{"formula": "a free-standing (100) film of 8 cation layers cut from rock salt (Fm-3m) GaN", "case": "2×2 cell, with 2 HF taken up on each face per 36 Å² cell", "xc": "LDA on r2SCAN+rVV10 geometries", "remark": "not checked against measurements; the film left that phase as it relaxed, and what it became depends on the search", "excess energy per surface area (mean of both faces, relative to the crystal and free HF at 0 K) [J/m²]": -4.827, "energy relative to the bulk wurtzite (P63mc) phase and free HF at 0 K [meV per cation]": 202.5, "energy change from the bare film (per HF taken up, negative if favorable) [eV]": -6.749}
{"formula": "slab model of the orthorhombic Pca21 ZrO2 (101) surface (free-standing, 8 cation layers)", "case": "c as the polar axis, uptake of 1 HF per surface in a 37 Å² cell", "xc": "r2SCAN on r2SCAN+rVV10 geometries", "remark": "not checked against measurements; includes the effect of the field from its faces' net charge; it may have no barrier to the lower form; only metastable", "excess energy per surface area (mean of both faces, relative to the crystal and free HF at 0 K) [J/m²]": 0.700, "energy relative to the bulk monoclinic (P21/c) phase and free HF at 0 K [meV per cation]": 252.5}
{"formula": "slab model of the orthorhombic Pca21 HfO2 (111) surface (free-standing, 2 cation layers)", "case": "polar axis ∥ c, surface O-to-F exchange (2 F per O) at a coverage of 4 exchanged O per 45 Å² on each face", "xc": "one-shot HSE06 on r2SCAN+rVV10 orbitals and geometries", "remark": "not checked against measurements; includes the effect of the field from its faces' net charge; it may have no barrier to the lower form; only metastable", "excess energy per surface area (mean of both faces, relative to the crystal and free HF and H2O at 0 K) [J/m²]": -0.612, "energy relative to the bulk monoclinic (P21/c) phase and free HF and H2O at 0 K [meV per cation]": -357.0, "energy change from the bare film (per O replaced by 2 F, taking up HF and giving off H2O, negative if favorable) [eV]": -1.290}
{"formula": "a free-standing (001) film of 6 cation layers cut from polar orthorhombic (Pca21) Hf0.5Zr0.5O2", "case": "polar axis c, Hf and Zr in alternate planes, with 2 NH3 taken up on each face per 26 Å² cell, faces named by its polarization as cut", "xc": "r2SCAN+rVV10", "remark": "not checked against measurements; the film left that phase as it relaxed, and what it became depends on the search", "excess energy per surface area (mean of both faces, relative to the crystal and free NH3 at 0 K) [J/m²]": 0.540, "energy relative to the bulk monoclinic (P21/c) phase and free NH3 at 0 K [meV per cation]": 187.8}